Computed values

- Sr₂PtZn₃ in Fmmm: r2SCAN formation energy -0.49 eV per atom
- Nb2Ru3In2 in R-3m: r2SCAN mean Bader basin volume V_Bader of Nb 13.9 Å³, mean Bader basin volume V_Bader of Ru 18.9 Å³, mean Bader basin volume V_Bader of In 20.0 Å³
- K2AuAlCl6 in C2: r2SCAN+rVV10 Al–Cl nearest-neighbor distance 2.15 Å, Au–Cl nearest-neighbor distance 2.27 Å, K–Cl nearest-neighbor distance 3.08 Å
- Sc₂Ti₃Zn₂ in R3m: r2SCAN G 43.5 GPa, elastic modulus (E) 112 GPa, Poisson's ratio 0.29, crystal density 4.81 g/cm^3, bulk modulus B 90.4 GPa, universal anisotropy index A^U 1.5